Calculated properties

BaO₆PV (space group P312)
functional: PET-OMAD-S (machine-learned potential)
single-crystal elastic constant C44: 39.36 GPa
Voigt-Reuss-Hill Poisson ratio ν_VRH: 0.320
longitudinal sound speed in the polycrystalline material: 6.330 km/s
isotropic aggregate V_S: 3.260 km/s
θ_D^el: 465.0 K